We ran r2SCAN+rVV10 on the reaction toluidine → C7H8N* + H* (by C-H scission; toluidine = p-toluidine) on bare W(110) surface (1.13 nm² surface unit cell) and found that its dTS(C–H) of the bond cleaved in the reaction is 1.33 Å, its lower limit on the imaginary-mode wavenumber at the TS is 481 cm^-1 and its zero-point correction to the activation energy measured from the separated reactants is -0.19 eV.